[LAK on r²SCAN geometries] amorphous mixed oxide of indium, gallium and zinc in the atomic proportions 3:1:2, O atom (bonded to 3 In and 1 Zn at 2.06 to 2.30 Å), undefected host, quenched structure no. 3 (remark: such values missed their lab check; a learned potential made the glass; the sign means little, as η is near 1): quadrupole coupling C_Q of ¹⁷O = 2.61 MHz